ScTiOsO₆ (P4₂nm, #102) by r2SCAN+U -> computed E_g (direct) 1.09 eV
Zn₃AlSb₃ (C2/m, #12) by r2SCAN+rVV10 -> formation enthalpy -0.07 eV per atom
Ti₂Zn₃Sn (I4/mmm, #139) by r2SCAN meta-GGA -> magnetic moment 0.00 μ_B/atom
YH₂IO₆ (P2₁/c, #14) by r2SCAN+rVV10 -> formation enthalpy -1.46 eV per atom
FeCoB (Fmmm, #69), double counting: fixed, kelvin: 600 by r2SCAN+DMFT at 600 K with a fixed double counting -> magnetic-ion character at the poorer band edge in DMFT, set to 0 if gapless or if a wide band determines the gap 0.00 %
Ni₂CuC₂ (P3̄m1, #164) by r2SCAN meta-GGA -> theoretical density 7.11 g/cc, decomposition energy ΔE_d (compound minus competing phases) 152 meV per atom, energy of cohesion 5.53 eV per atom, density of states at the Fermi energy 0.70 per eV per atom
PtO2 (P-31m) by r2SCAN meta-GGA -> atomic volume 10.7 Å^3/atom
Be₈BC₂N (P4/mmm, #123) by HSE06 hybrid DFT -> computed band gap 0.13 eV
CuAuGe (P63/mmc) by r2SCAN meta-GGA -> magnetic moment 0.00 μ_B/atom
YFeCo₄ (F4̄3m, #216) by r2SCAN meta-GGA -> formation enthalpy -0.01 eV per atom
NiHf(BO₃)₂ (R3̄, #148) by r2SCAN+U -> computed band gap 4.27 eV
CsNa₂Sc₂TiSe₆ (P3̄m1, #164) by r2SCAN meta-GGA -> computed band gap 0.00 eV
BiSc₂Se₅ (C2/m, #12) by r2SCAN+rVV10 -> formation enthalpy -1.31 eV per atom
Zr₄TaWTc₄C₅ (P4mm, #99) by r2SCAN meta-GGA -> theoretical density 9.79 g/cc, energy of cohesion 7.38 eV per atom, density of states at the Fermi energy 0.268 per eV per atom
GaTaO₂ (Cmcm, #63) by r2SCAN meta-GGA -> theoretical density 7.97 g/cc, decomposition energy ΔE_d (compound minus competing phases) 120 meV per atom, energy of cohesion 6.20 eV per atom, density of states at the Fermi energy 0.15 per eV per atom
Y2Mg3As2N2 (R-3m) by r2SCAN+rVV10 -> computed band gap 0.37 eV